the aqueous oxidation of the Si-H bond of Si-H at a corner of a ten-atom cage cut from silicon and capped with H, as on a (111) face (a cluster model of silicon) by H2O2 with NH3 (stepwise oxidation by 1 molar preassociated etchant with 3 added explicit waters) was studied in B3LYP-D4/C-PCM (remark: this method missed its lab check), where its Gibbs energy rise at 25 °C (between the two points that set ωB97M-V's barrier) equals 113.2 kJ/mol.
Within B3LYP-D4/C-PCM, Cd–Te bond oxidation in Cd(OH)(H₂O)₂-TeH (CdTe cluster model) by aqueous H₂O₂ (with 3 extra water molecules treated explicitly, 1 mol L⁻¹ etchant, oxidation via a multistep mechanism) (remark: this method missed its lab check; B3LYP-D4 and ωB97M-V disagree, so the saddle may be misplaced; the metal has fewer neighbors than in many solids, so may react far more easily than its film; the metal may hold too few waters; ωB97M-V's barriers on metals are below measured ones) is found to have a Gibbs energy rise at 25 °C (between the two points that set ωB97M-V's barrier) of 70.4 kJ/mol.
Within B3LYP-D4/C-PCM, the TiF₃-NH₂ + HF₂⁻ reaction in water (Ti–N cleavage, cluster model of an oxidized Ti nitride surface) (extra explicit waters: 3, etchant: 1 M, path: new group binds to the metal first) (remark: this method missed its lab check; another path, with a much lower barrier, may be taken instead; the metal has fewer neighbors than in many solids, so may react far more easily than its film; the metal may hold too few waters; ωB97M-V's barriers on metals are below measured ones) is found to have a Gibbs energy rise at 25 °C (between the two points that set ωB97M-V's barrier) of 44.8 kJ/mol.
Within B3LYP-D4/C-PCM, the cleavage of the Sc–O bond by aqueous F⁻ in the ScCl₂(H₂O)-OSc(OH)₂(H₂O) cluster model of Sc₂O₃ (extra explicit waters: 3, etchant: 1 M, path: new group binds to the metal first) (remark: this method missed its lab check; another path, with a much lower barrier, may be taken instead; the metal has fewer neighbors than in many solids, so may react far more easily than its film; the metal may hold too few waters; ωB97M-V's barriers on metals are below measured ones; forms with a further bridge, which can be much lower, were left out) is found to have a Gibbs energy rise at 25 °C (between the two points that set ωB97M-V's barrier) of 50.7 kJ/mol.
Within B3LYP-D4/C-PCM, the breaking of the Ge-O bond in a cluster model of SiGe, GeH(SiH₃)₂-OH, on reaction with HF₂⁻ in the aqueous phase (3 additional explicit H₂O, etchant at 1 mol L⁻¹, associative reaction path) (remark: this method missed its lab check) is found to have a Gibbs energy rise at 25 °C (between the two points that set ωB97M-V's barrier) of 47.0 kJ/mol.
Within B3LYP-D4/C-PCM, the In-O bond-breaking step in the wet etch of In(OH)₂(H₂O)-OSi(OH)₃ (cluster model of In silicate) by aqueous H₂O₂ (O-O bond retained) (extra explicit waters: 3, etchant: 1 M, path: new group binds to the metal first) (remark: this method missed its lab check; a structure keeps a stray imaginary mode; the metal has fewer neighbors than in many solids, so may react far more easily than its film; the metal may hold too few waters; ωB97M-V's barriers on metals are below measured ones; forms with a further bridge, which can be much lower, were left out) is found to have a Gibbs energy rise at 25 °C (between the two points that set ωB97M-V's barrier) of 36.8 kJ/mol.
Within B3LYP-D4/C-PCM, the aqueous cleavage of the Si-O bond of Si(OH)-O at a corner of the cube Si8O12, whose other corners bear H (a cluster model of SiO2) by HF2⁻ (3 further explicit waters, etchant at 1 mol/L, associative path) (remark: this method missed its lab check) is found to have a Gibbs energy rise at 25 °C (between the two points that set ωB97M-V's barrier) of 53.3 kJ/mol.
Ge–Si bond oxidation in GeH(OH)₂-SiH₃ (SiGe cluster model) by aqueous H₂SO₅ (stepwise oxidation by 1 molar preassociated etchant with 3 added explicit waters) was studied in B3LYP-D4/C-PCM (remark: this method missed its lab check; ωB97M-V's barriers for Ge and SiGe are far above those from measured etch rates), where its Gibbs energy rise at 25 °C (between the two points that set ωB97M-V's barrier) equals 67.3 kJ/mol.
the splitting of the Si–Br bond in Si(SiH₃)₃–Br (a cluster mimicking Si after halogen-based etching) on reaction with HF under aqueous conditions (6 additional explicit H₂O, etchant at 1 mol L⁻¹, associative reaction path) was studied in B3LYP-D4/C-PCM (remark: this method missed its lab check; rough, as its top isn't a saddle), where its Gibbs energy rise at 25 °C (between the two points that set ωB97M-V's barrier) equals 44.2 kJ/mol.
Within B3LYP-D4/C-PCM, the rupture of the Si–N linkage of Si(NHSiH₃)₂(NH₂)-NH₂, a molecular model of silicon nitride, by HF together with HCl in aqueous medium (3 additional explicit water molecules, 1 M preassociated etchant, associative pathway) (remark: this method missed its lab check; ωB97M-V's Si-N barriers are far below those from measured etch rates) is found to have a Gibbs energy rise at 25 °C (between the two points that set ωB97M-V's barrier) of 51.3 kJ/mol.
the aqueous reaction between the HF₂⁻ anion and SiH(OH)₂-H that breaks the Si–H bond (3 additional explicit H₂O, etchant at 1 mol L⁻¹, associative reaction path) was studied in B3LYP-D4/C-PCM (remark: this method missed its lab check), where its Gibbs energy rise at 25 °C (between the two points that set ωB97M-V's barrier) equals 67.8 kJ/mol.
the Ge(OH)₃-OSiH₃ + OH⁻ reaction (aqueous, Ge-O cleavage, SiGe oxide cluster model) (2 additional explicit H₂O, etchant at 1 mol L⁻¹, associative reaction path) was studied in B3LYP-D4/C-PCM (remark: this method missed its lab check), where its Gibbs energy rise at 25 °C (between the two points that set ωB97M-V's barrier) equals 42.4 kJ/mol.